Calculated properties

Formula, Symmetry, Functional, Remark, top zone-centre optical mode [cm^-1]
Ba3Mn2RuO9, R3m, r2SCAN+U, without LO-TO splitting, 706